Task: estimate the r2SCAN meta-GGA result for orthorhombic La$_{3}$PdN (Pnma).
Answer: 400–700 nm absorption cross section per volume of a sphere in water in the small-particle limit 25 μm²/μm³ and 700–1350 nm absorption cross section per volume of a sphere in water in the small-particle limit 7.7 μm²/μm³

Q: What does r2SCAN meta-GGA give for tetragonal Sr$_{2}$Cu$_{3}$ZnSn$_{4}$ (P-4m2)?
A: The 400–700 nm absorption cross section per volume of a sphere in water in the small-particle limit is 18 μm²/μm³ and the 700–1350 nm absorption cross section per volume of a sphere in water in the small-particle limit is 8.5 μm²/μm³.